Calculated properties

compound & symmetry & theory & remark & result \\
\hline
ZnPtO2 & P-6m2 & r²SCAN & the magnetic order is undecided & net magnetic moment μ 0.0 Bohr magnetons per atom \\
Mn$_{4}$As$_{2}$HBr & P$\bar{4}$m2 & r²SCAN & - & shear modulus 15 GPa; Young modulus 42 GPa \\
FeOCl & Pca2$_{1}$ & r2SCAN+U+rVV10 & - & calculated lowest direct bandgap 2.46 eV \\
Zr$_{2}$CuSi & P2$_{1}$/c & r²SCAN & - & calculated density 6.48 g/cm^3; signed distance to the hull of all other phases (positive above) 67 meV atom⁻¹; E$_{coh}$ 5.57 eV atom⁻¹; DOS at the Fermi level 0.79 per eV per atom \\
Y$_{2}$RuO$_{5}$(O$_{2}$) & Pmc2$_{1}$ & r2SCAN+rVV10 & - & net magnetic moment μ 0.2 Bohr magnetons per atom \\
Hf$_{2}$FeAl$_{3}$ & P4$_{3}$32 & r²SCAN & - & net magnetic moment μ 0.0 Bohr magnetons per atom \\
MnFeHfN3 & Cm & r²SCAN & - & ΔE$_{f}$ -0.9 eV atom⁻¹ \\
Y4MnFe3O12 & Pc & r²SCAN & - & calculated density 5.70 g/cm^3; signed distance to the hull of all other phases (positive above) 5 meV atom⁻¹; E$_{coh}$ 6.25 eV atom⁻¹ \\